We ran PET-OMat-S (machine-learned potential) on the neutral magnesium vacancy (V_{Mg}) (site 1 of 2) in tetragonal SnMg2SiN4 (I-4) (32-atom cell, from the pure elements) and found that its E_f is 6.14 eV.
We ran PBE on the neutral phosphorus vacancy (V_{P}) (site 2 of 5) in triclinic Al3Ga3P5As (P1) (24-atom cell, from the pure elements) and found that its E_f is 3.13 eV.
When a neutral copper interstitial defect (Cu_{i}) in monoclinic Pb5S4Se (C2/m) (30-atom cell, from the pure elements) is calculated with MACE-MPA-0 (machine-learned potential), the E_f is 0.82 eV.
We ran PBE on the neutral zirconium vacancy (V_{Zr}) in orthorhombic zirconium disilicide (Cmcm) (30-atom cell, Si-rich) and found that its E_f is 1.69 eV.
We ran PBEsol on the neutral nitrogen vacancy (V_{N}) (next to 3 In and 3 Sc) in trigonal AlScInN3 (P3m1) (24-atom cell, from the pure elements) and found that its E_f is 2.84 eV.
When a neutral germanium antisite on the palladium site (Ge_{Pd}) (site 1 of 2) in orthorhombic NiPdGe (Pmn21) (24-atom cell, from the pure elements) is calculated with r2SCAN (remark: doubtful: it includes the strain energy of another functional's geometry), the E_f is 2.15 eV.
When a neutral titanium vacancy (V_{Ti}) in fcc titanium (27-atom cell, from the pure elements) is calculated with revPBE (remark: doubtful: it includes the strain energy of another functional's geometry), the E_f is 1.85 eV. In the lab, Ti (P63/mmc) shows a vacancy formation energy of 1.27 eV.
We ran SevenNet-l3i5 (machine-learned potential) on the neutral sulfur vacancy (V_{S}) in a sheet of Sb2STe2 (35-atom cell, from the pure elements) and found that its E_f is 0.26 eV.
We ran r2SCAN on the neutral arsenic vacancy (V_{As}) (site 3 of 3) in monoclinic Al3In2As5 (C2) (40-atom cell, from the pure elements) (remark: doubtful: it includes the strain energy of another functional's geometry) and found that its E_f is 4.23 eV.
When the neutral fluorine vacancy (V_{F}) in tetragonal CdBaPF (P4/nmm) (32-atom cell, from the pure elements) is calculated with r2SCAN, the E_f is 6.72 eV.
We ran MACE-MPA-0 (machine-learned potential) on a neutral oxygen interstitial defect (O_{i}) in tetragonal Mg3S2Se (I-4m2) (30-atom cell, from the pure elements) and found that its E_f is -0.77 eV.
When a neutral tellurium antisite on the germanium site (Te_{Ge}) (site 1 of 2) in monoclinic SnGeTe2 (Pm) (24-atom cell, from the pure elements) is calculated with PBEsol, the E_f is 0.92 eV.
We ran PBE+rVV10L on a neutral native nitrogen interstitial (N_{i}) in tetragonal Ta4N5 (I4/m) (36-atom cell, Ta-rich) (remark: doubtful: it includes the strain energy of another functional's geometry) and found that its E_f is 4.44 eV.
We ran SevenNet-l3i5 (machine-learned potential) on the neutral antimony vacancy (V_{Sb}) in rhombohedral antimony triselenide (R-3m) (35-atom cell, Se-rich) (remark: doubtful: it includes the strain energy of another functional's geometry) and found that its E_f is 0.12 eV.
When the neutral sulfur vacancy (V_{S}) (next to 3 Hg and 1 Zn) in monoclinic Zn3HgMgS5 (Cm) (30-atom cell, from the pure elements) is calculated with SevenNet-l3i5 (machine-learned potential), the E_f is 1.01 eV.
We ran AM05 on the neutral aluminum vacancy (V_{Al}) (6-fold site) in cubic Al3S4 (Fd-3m) (56-atom cell, Al-rich) (remark: doubtful) and found that its E_f is -1.38 eV.
When a neutral fluorine interstitial defect (F_{i}) in orthorhombic silicon dioxide (C2221) (36-atom cell, Si-rich) is calculated with SevenNet-l3i5 (machine-learned potential), the E_f is -0.33 eV.
When neutral Al on the Bi site in Al₂SbBi (P4̄m2, tetragonal) (32-atom supercell, referenced to the pure elements) is calculated with LDA (remark: doubtful), the E_f is 1.66 eV.
We ran PBE+D3(BJ) on the neutral gallium vacancy (V_{Ga}) in monoclinic AlGaIn2N4 (Pm) (32-atom cell, from the pure elements) (remark: doubtful: it includes the strain energy of another functional's geometry) and found that its E_f is 6.85 eV.
We ran AM05 on a neutral Si vacancy (next to 1 Ge and 3 Si) in GeSi3 (P3m1) (under -1.5% of biaxial strain in the (0001) plane, 36-atom cell, Si-rich) (remark: doubtful: it includes the strain energy of another functional's geometry) and found that its E_f is 3.22 eV.
We ran PBE on the neutral nitrogen vacancy (V_{N}) (next to 1 Ga and 3 In) in trigonal Al3Ga2In3N8 (P3m1) (48-atom cell, from the pure elements) and found that its E_f is 1.19 eV.
We ran r2SCAN on the neutral oxygen vacancy (V_{O}) (5-fold site) in monoclinic MnLiKO2 (C2/m) (30-atom cell, from the pure elements) (remark: doubtful: it includes the strain energy of another functional's geometry) and found that its E_f is 5.77 eV.
When a neutral antimony antisite on the sulfur site (Sb_{S}) in paraelectric antimony sulfide iodide (24-atom cell, from the pure elements) is calculated with vdW-DF-cx (remark: doubtful: it includes the strain energy of another functional's geometry), the E_f is 1.69 eV.
We ran PBE on a neutral silicon antisite on the germanium site (Si_{Ge}) in cubic Mg8SiGe3 (Pm-3m) (24-atom cell, from the pure elements) and found that its E_f is 0.35 eV.
We ran PBE on a neutral native oxygen interstitial (O_{i}) in rhombohedral magnesia (R-3m) (under -2.4% of biaxial strain in the (111) plane, 32-atom cell, Mg-rich) and found that its E_f is 8.38 eV.
We ran PET-OMat-S+D3(BJ) (machine-learned potential) on the neutral selenium vacancy (V_{Se}) (site 1 of 3) in trigonal GaIn3Se3S (P3m1) (32-atom cell, from the pure elements) and found that its E_f is 2.13 eV.
We ran PBE+D3(BJ) on the neutral gallium vacancy (V_{Ga}) (site 3 of 4) in tetragonal Ga3P2As (P-4m2) (24-atom cell, from the pure elements) (remark: doubtful: it includes the strain energy of another functional's geometry) and found that its E_f is 4.19 eV.
We ran PBE+D3(BJ) on a neutral O vacancy (site 3 of 5) in In2GeSiO7 (Cm) (33-atom cell, from the pure elements) (remark: doubtful: it includes the strain energy of another functional's geometry) and found that its E_f is 3.50 eV.
When the neutral sulfur vacancy (V_{S}) in a sheet of SnSSe (36-atom cell, from the pure elements) is calculated with PBE, the E_f is 1.23 eV.
We ran PBE on the neutral titanium vacancy (V_{Ti}) (5-fold site) in titania(B) (C2/m) (36-atom cell, O-rich) and found that its E_f is 4.14 eV.
We ran PBEsol on the neutral indium vacancy (V_{In}) in orthorhombic AlGaInP3 (Imm2) (30-atom cell, from the pure elements) and found that its E_f is 3.85 eV.
We ran LDA on a neutral boron antisite on the phosphorus site (B_{P}) (next to 3 B and 1 Ga) in trigonal GaBP2 (P3m1) (36-atom cell, from the pure elements) (remark: doubtful: it includes the strain energy of another functional's geometry) and found that its E_f is 2.29 eV.